DFT results

crystal; space group; functional; remark; result
orthorhombic CoNiAgO₄; Pnma, no. 62; r²SCAN; -; "maximum on-site magnetic moment 0.81 Bohr magnetons; saturation magnetization 0.00 T; energy advantage of parallel spin alignment over the best alternative arrangement -25 meV per magnetic atom"
Na2Ni2Co3AlO12; P31m; r²SCAN; the magnetic order is undecided; "maximum on-site magnetic moment 0.44 Bohr magnetons; saturation magnetization 0.11 T; energy advantage of parallel spin alignment over the best alternative arrangement 0.0 meV per magnetic atom"
TiTa4MoAs6; P-6m2; r²SCAN; -; "maximum on-site magnetic moment 0.45 Bohr magnetons; saturation magnetization 0.00 T; absolute value of the spin polarization at EF 0.00 %; energy advantage of parallel spin alignment over the best alternative arrangement -6 meV per magnetic atom"
orthorhombic TaTiO₄; Pmn2₁, no. 31; r²SCAN; the magnetic order is undecided; "maximum on-site magnetic moment 0.46 Bohr magnetons; saturation magnetization 0.17 T; absolute value of the spin polarization at EF 76 %; energy advantage of parallel spin alignment over the best alternative arrangement 3 meV per magnetic atom"